Relaxed structures from a DFT study of O on N's site next to Si on B's site in BN (P63/mmc); at the measured lattice

They can include metastable forms, forms that only their symmetry keeps from distorting, and reference structures, such as a clean host or a free molecule. Many lattices were held, and may come from another functional. Learned potentials proposed many of the starting structures, and made any amorphous part.

A supercell with the defect (83 B, 83 N, 1 O and 1 Si atoms, charge -2), relaxed in r2SCAN:
168
Lattice="-8.764 6.5056 -6.661 -8.764 6.5056 6.661 8.764 6.5056 -6.661" pbc="T T T"
N -1.032 13.759 -11.671
N 0.229 11.591 -11.623
B -1.023 12.318 -11.647
B 3.748 9.385 -8.504
N 2.49 10.11 -8.371
N -2.532 14.46 -8.368
B -5.022 15.914 -8.364
B -1.268 9.394 -8.272
B 1.243 9.395 -8.341
N -2.524 10.118 -8.264
N -0.016 10.118 -8.298
B -5.028 11.563 -8.292
B -2.524 11.563 -8.298
B -0.017 11.565 -8.307
N -6.278 12.287 -8.322
N -3.776 12.286 -8.314
N -1.274 12.288 -8.313
B -6.278 13.736 -8.329
B -3.779 13.737 -8.345
B -1.281 13.739 -8.34
N -5.031 14.455 -8.335
N -6.287 16.633 -8.272
B -6.291 9.4 -8.216
B -3.779 9.387 -8.225
N -5.031 10.12 -8.234
N -6.301 7.965 -8.118
N 3.969 9.365 -5.261
N 5.23 7.232 -5.108
B 3.972 7.943 -5.119
B 6.477 7.97 -5.124
B -9.838 10.15 -5.118
N -1.026 5.049 -5.012
N -6.036 5.071 -4.96
N -3.531 5.061 -5.009
N 1.477 5.052 -4.993
N 3.98 5.077 -4.992
N 6.492 5.092 -5.001
B -7.283 5.804 -4.954
B -4.78 5.788 -4.981
B -2.282 5.777 -5.005
B 0.221 5.773 -5.009
B 2.723 5.783 -5.004
B 5.233 5.798 -5.03
N -2.284 7.228 -4.989
N 0.217 7.219 -5.018
N 2.719 7.221 -5.036
N -7.295 7.251 -4.952
B -1.032 7.948 -4.994
B 1.469 7.943 -5.037
B -8.55 7.98 -4.999
B -3.536 7.954 -4.964
N -8.567 9.426 -5.029
N -6.05 9.414 -4.958
N -3.536 9.404 -4.96
N -1.026 9.396 -4.97
N 1.475 9.38 -5.025
B -7.31 10.139 -4.993
B -4.791 10.129 -4.969
B -2.277 10.121 -4.966
B 0.237 10.115 -4.963
B 2.739 10.101 -5.032
N -9.86 11.597 -4.999
N -7.314 11.584 -5.016
N -4.788 11.575 -4.998
N -2.264 11.567 -4.973
B -8.586 12.305 -5.013
B -6.05 12.298 -5.019
B -3.523 12.291 -5.001
N -6.035 13.743 -5.038
N -3.521 13.734 -5.03
N -0.999 13.725 -4.953
N -8.543 13.754 -5.016
B -9.782 14.495 -4.998
B -7.288 14.47 -5.024
B -4.777 14.463 -5.042
B -2.258 14.451 -5.007
N -9.779 15.94 -4.991
N -7.284 15.917 -5.006
N -4.78 15.906 -5.045
B -6.029 16.637 -5.005
B -8.53 16.652 -4.986
N -4.789 7.239 -4.949
B -6.04 7.966 -4.949
N 0.269 11.559 -4.913
B -0.991 12.28 -4.946
N -11.028 13.798 -4.933
B -11.126 12.35 -4.847
B -12.65 11.626 -2.123
B -2.538 2.88 -1.874
N -3.779 3.574 -1.939
N -1.277 3.609 -1.774
B -11.323 9.416 -1.78
N -12.562 10.118 -1.835
N -10.049 10.124 -1.783
B -10.07 11.58 -1.761
N -11.299 12.307 -1.797
B -3.779 13.718 -1.804
N -5.033 14.434 -1.831
N -2.525 14.435 -1.832
B -0.034 2.894 -1.685
B -1.283 5.065 -1.725
B 1.23 5.061 -1.679
N -2.51 5.779 -1.662
N -0.014 5.783 -1.718
B -0.018 7.227 -1.685
N -1.269 7.946 -1.666
N -8.792 7.952 -1.676
N 1.235 7.953 -1.669
B -8.804 9.401 -1.712
N -7.54 10.113 -1.68
B -5.035 11.549 -1.688
B -7.546 11.559 -1.689
B -2.53 11.55 -1.672
N -8.792 12.288 -1.691
N -6.286 12.275 -1.703
N -3.782 12.271 -1.721
N -1.282 12.279 -1.652
B -8.787 13.731 -1.668
B -6.282 13.722 -1.745
B -1.279 13.725 -1.708
N -7.53 14.451 -1.702
N 1.225 3.617 -1.64
B -6.265 5.059 -1.629
N -7.535 5.78 -1.645
B -7.537 7.224 -1.641
B -5.029 7.192 -1.573
B -2.523 7.199 -1.633
N -6.285 7.942 -1.622
N -3.777 7.937 -1.578
B -6.289 9.383 -1.643
B -3.78 9.373 -1.614
B -1.271 9.386 -1.636
B 1.238 9.403 -1.63
N -5.033 10.106 -1.638
N -2.528 10.107 -1.635
N -0.024 10.117 -1.609
B -0.028 11.563 -1.582
B -11.293 13.722 -1.633
N -10.034 14.459 -1.612
N -5.035 5.769 -1.543
B -15.053 11.583 -1.481
N -12.548 14.457 -1.527
N -13.834 12.308 -1.409
B -13.814 13.728 -1.438
B -3.754 4.969 -1.302
O -3.623 4.618 0.173
B -3.565 3.517 0.948
N -2.297 2.893 1.361
N -11.033 9.39 1.638
B -12.289 10.123 1.637
N -8.521 9.38 1.716
N -3.514 9.456 1.731
B -9.779 10.106 1.664
B -7.273 10.109 1.719
B -4.778 10.143 1.735
B -2.265 10.159 1.68
B -8.494 7.929 1.772
N -6.017 9.401 1.784
N -5.958 4.991 1.919
B -7.194 5.749 1.864
N -7.235 7.21 1.898
B -5.977 7.948 1.949
B -3.507 8.027 1.861
N -4.706 7.309 2.134
Si -4.317 5.611 2.524
N -8.797 7.951 5.021
B -7.547 7.233 5.14
N -7.557 5.788 5.173
